Computed values

DFT-LDA gives a neutral lithium vacancy defect in chalcopyrite LiInTe2 (32-site supercell) (remark: doubtful) a cell spin magnetic moment of 0.012 μ_B and a maximum local spin moment of 0.001 μ_B.

DFT (PBE) gives a neutral silicon vacancy defect (site 3 of 4) in triclinic GeSi2 (P-1, #2) (24-site supercell) (remark: doubtful) a cell spin magnetic moment of 0.103 μ_B and a maximum local spin moment of 0.015 μ_B.

DFT (PBEsol) gives a neutral oxygen vacancy defect in anatase TiO2 (I41/amd, #141) (30-site supercell) (remark: doubtful) a cell spin magnetic moment of 0.392 μ_B and a maximum local spin moment of 0.040 μ_B.

PBE+rVV10L predicts that CoRu7Ge4Si4 (P1) (far pair) has a cell spin magnetic moment of 2.002 μ_B and a maximum local spin moment of 0.799 μ_B.

PBE0 predicts that a neutral aluminum-on-phosphorus antisite in trigonal ordered In0.5Al0.5P0.5Sb0.5 (P3m1, #156) (36-site supercell) has a cell spin magnetic moment of 2 μ_B and a maximum local spin moment of 0.107 μ_B.

vdW-DF gives a neutral P vacancy in LiBeP (P4/nmm) (48-atom cell) (remark: doubtful) a cell spin magnetic moment of 0.001 μ_B and a maximum local spin moment of 0.000 μ_B.

DFT (PBEsol) gives a neutral silicon vacancy defect in orthorhombic MgZnSiO4 (Imma, #74) (28-site supercell) a cell spin magnetic moment of 4 μ_B and a maximum local spin moment of 0.626 μ_B.

DFT (r2SCAN) predicts that a selenium-for-bromine substitution (site 3 of 3) in monoclinic K2SnBr6 (dopant: Se, 8.33%) has a cell spin magnetic moment of 1 μ_B and a maximum local spin moment of 0.525 μ_B.